CaScCuSe3 (space group Cmcm), Ni substituting for Cu, 1 in 6 by PBEsol+SOC (remark: doubtful: the moment doesn't fit the electron count, so bands are partly filled on this k-mesh) → net spin magnetic moment per cell 0.535 μ_B, maximum local spin moment 0.340 μ_B, largest magnitude of the atomic orbital moment μ_L 0.018 μ_B
Y3Rh2PdIn3 (space group P-62m), (10-10) surface, 12.9 Å film by DFT (PBEsol) → computed bandgap 0.00 eV
AgZn2GaS4 (space group I-42m, no. 121), (100) facet, film 13.7 angstroms in thickness by DFT (PBEsol) → surface energy 0.78 J/m^2
ordered PbS0.2Se0.4Te0.4 (space group Immm, no. 71), (001) facet, film 11.0 angstroms in thickness by DFT (r2SCAN) → CBM depth below vacuum 3.97 eV
Rb2PBr5 (space group I4mm, no. 107) by DFT (r2SCAN) (remark: doubtful) → harmonic mean of the directional hole effective masses 2.155 m0
Ca5TaN4F2 (space group Amm2), neutral N vacancy (5-fold site), 36-atom cell by r2SCAN+SOC (remark: doubtful: a missing or small moment may come from starting with too little spin, or none) → density of electronic states g(E) within roughly 0.4 eV on either side of the Fermi level 0.192 states/eV per atom
SrCoAsO6 (space group P312, no. 149), (11-20) facet, film 9.7 angstroms in thickness by hybrid DFT (HSE06) → mean NN distance 1.818 angstrom, slab thickness between the outermost nuclei 9.169 angstrom, minimum interatomic distance 1.614 angstrom
Ba2InSe4 (space group P21/m, no. 11) by hybrid DFT (HSE06) → density of electronic states g(E) within roughly 0.4 eV on either side of the Fermi level 0.049 states/eV per atom
CaAu2 (space group Imma, no. 74), neutral O_i center, 24 atoms per supercell by DFT (PBEsol) → largest displacement of a host atom 1.177 angstrom
La4GaSb (space group C2/c, no. 15) by hybrid DFT (HSE06) → density of electronic states g(E) within roughly 0.4 eV on either side of the Fermi level 0.825 states/eV per atom
UPTe (space group I4/mmm, no. 139), (100) facet, film 4.0 angstroms in thickness by HISS (remark: doubtful) → work function 4.72 eV
Ba2Si3O8 (space group P21/c), (001) surface, 13.9 Å film by hybrid DFT (HSE06) → computed bandgap 2.46 eV
CsCuAs (space group C2/m, no. 12) by SevenNet-0 (machine-learned potential) → lowest zone-center optical phonon frequency (negative if imaginary) 27.13 cm⁻¹
Y2Rh3Au (space group R-3m, no. 166), neutral Y_Rh center, relative to the pure elements, supercell of 24 atoms by hybrid DFT (HSE06) (remark: doubtful: it includes the strain energy of another functional's geometry) → E_form 1.14 eV
LaNi9In2 (space group P4/mbm, no. 127), (100) facet, film 8.2 angstroms in thickness by DFT (PBEsol) → magnetic moment per atom 0.20 Bohr magnetons per atom
Zn4HfSnO8 (space group P2/m, no. 10), neutral H_i center, relative to the pure elements, supercell of 28 atoms by hybrid DFT (HSE06) (remark: doubtful: it includes the strain energy of another functional's geometry) → E_form 0.93 eV
FeNi2 (space group P-62m, no. 189), (10-10) facet, film 5.9 angstroms in thickness by DFT (r2SCAN) → computed bandgap 0.00 eV
ScFe4P2 (space group P42/mnm, no. 136), (001) facet, film 8.8 angstroms in thickness by MACE-MPA-0 (machine-learned potential) → surface energy 2.02 J/m^2
TiV2Ir (space group F-43m, no. 216), (110) facet, film 4.3 angstroms in thickness by hybrid DFT (HSE06) → density of electronic states g(E) within roughly 0.2 eV on either side of the Fermi level 0.664 states/eV per atom
cinnabar-type mercury(II) selenide, C_Se center, substituted fraction x = 1/12 by rVV10 → substitutional energy 5.08 eV
Ca2Pt2Sn (space group C2/m, no. 12), Ge_Sn center, substituted fraction x = 1/6 by DFT (r2SCAN) → substitutional energy 0.05 eV
Cr3Si-type Mo3Al, Si_Al center, substituted fraction x = 1/8 by PET-OMAD-S (machine-learned potential) → substitutional energy -0.58 eV
ScRu3Sn2 (space group P-3m1, no. 164), neutral Sc_Sn center (site 1 of 3), relative to the pure elements, supercell of 36 atoms by r2SCAN-L (remark: doubtful: it includes the strain energy of another functional's geometry) → E_form -0.03 eV
Ba2Si3 (space group Cmcm) by DFT-LDA (remark: doubtful: it includes the strain energy of another functional's geometry) → formation enthalpy -0.53 eV per atom
Ti6CoCu (space group I4/mmm) by DFT-LDA (remark: doubtful: it includes the strain energy of another functional's geometry) → formation enthalpy -0.12 eV per atom
Mg2ZnN2 (space group C2/m) by DFT (PBEsol) → elastic Debye temperature θ_D 482.6 K
CuBSSe (space group Cc), (010) surface, 7.2 Å film by hybrid DFT (HSE06) → surface energy 0.29 J/m^2
AgAsO3 (space group C2/m, no. 12), (110) facet, film 16.3 angstroms in thickness by hybrid DFT (HSE06) → ionization energy 7.10 eV
ordered Hf0.5Zr0.5B2 (space group P6/mmm, no. 191), (11-20) facet, film 7.9 angstroms in thickness by optB88-vdW → work function 4.44 eV
MgZr3Ti2 (space group P4/mmm, no. 123), neutral Zr_Mg center, relative to the pure elements, supercell of 24 atoms by DFT (PBEsol) → E_form 0.73 eV
fluorite-type neptunium dihydride by hybrid DFT (HSE06) (remark: not the ground state; doubtful: the cells may be in different spin or electronic states, so their differences needn't come from the stated change) → density of electronic states g(E) within roughly 0.4 eV on either side of the Fermi level 0.446 states/eV per atom, spin polarization near the Fermi level 56.00 %, maximum local spin moment 2.835 μ_B
ordered Ba0.5Sr0.5HBr2 (space group Pm, no. 6) by DFT-LDA (remark: doubtful: it includes the strain energy of another functional's geometry) → formation enthalpy -1.87 eV per atom